{"formula": "cubic Sr2FeTaO6", "sg": "Fm-3m, No. 225", "xc": "DFT (PBEsol)", "remark": "not the ground state", "magnetic moment per atom [Bohr magnetons per atom]": 0.5}
{"formula": "GdIr2Ga2", "sg": "I4/mmm", "xc": "HSE06 hybrid DFT", "magnetic moment per atom [Bohr magnetons per atom]": 1.4}
{"formula": "Pb2Fe2OS2F2", "sg": "I4/mmm", "case": "-3% biaxial strain in the (001) plane", "xc": "DFT (PBEsol)", "magnetic moment per atom [Bohr magnetons per atom]": 0.7}
{"formula": "TiAg", "sg": "Pmma", "xc": "rMS-RPBEl", "magnetic moment per atom [Bohr magnetons per atom]": 0.7}
{"formula": "trigonal VInSbF6", "sg": "P3, No. 143", "xc": "r2SCAN meta-GGA", "magnetic moment per atom [Bohr magnetons per atom]": 0.3}
{"formula": "cubic NiSiGe", "sg": "F-43m, No. 216", "case": "lattice parameters set to NiAlGe values", "xc": "r2SCAN meta-GGA", "magnetic moment per atom [Bohr magnetons per atom]": 0.0}
{"formula": "trigonal Mn5HgS2Te4", "sg": "P3m1, No. 156", "xc": "DFT (PBEsol)", "remark": "not the ground state", "magnetic moment per atom [Bohr magnetons per atom]": 2.0}
{"formula": "monoclinic Sr2CrNbO6", "sg": "C2/m, No. 12", "xc": "DFT (PBEsol)", "remark": "not the ground state", "magnetic moment per atom [Bohr magnetons per atom]": 0.3}
{"formula": "cubic PdCoIn2", "sg": "Fm-3m, No. 225", "xc": "PBEsol+SOC", "magnetic moment per atom [Bohr magnetons per atom]": 0.2}
{"formula": "Co4Pt", "sg": "I4/m", "xc": "DFT (PBEsol)", "magnetic moment per atom [Bohr magnetons per atom]": 1.4}
{"formula": "cubic Ca4Fe", "sg": "Pm-3m, No. 221", "case": "lattice parameters set to Ca4Pt values", "xc": "HISS", "remark": "doubtful: the run may have ended in a false, metastable or unconverged electronic or spin state", "magnetic moment per atom [Bohr magnetons per atom]": 0.5}
{"formula": "tetragonal Sr2CrWO6", "sg": "I4/m, No. 87", "xc": "r2SCAN meta-GGA", "magnetic moment per atom [Bohr magnetons per atom]": 0.2}